DFT results

DFT (r2SCAN) run on Nb₂Ru (space group P3̄m1), at 4 GPa finished: lattice parameter a = 4.502 angstrom, c = 5.499 angstrom, density = 9.872 g/cm³, mean distance to the closest neighbouring atom = 2.733 angstrom, shortest Nb–neighbor distance in the first coordination shell = 2.725 angstrom, first-shell Nb bond distance (max.) = 2.773 angstrom
DFT-PBEsol run on In₂SSe₂ (space group Imm2) finished: VRH shear modulus G = 13.13 GPa, E_VRH = 33.27 GPa, Hill-averaged Poisson ratio = 0.267, isotropic aggregate VP = 2.864 km s⁻¹, vt (polycrystal) = 1.615 km s⁻¹